First-principles data

* missing oxygen atom in an amorphous InGaZnO4 network quenched at 270 K/ps, N = 168 atoms, sample 2: HISS + transition-state theory with r²SCAN prefactors (remark: a learned potential made the glass; not checked against measurements; corrected for the glass's own relaxation) activation energy of the defect's diffusivity at charge +2, 100 to 400 °C 2.06 eV, log10 D_0 (cm²/s), q = +2, 100–400 °C 1.0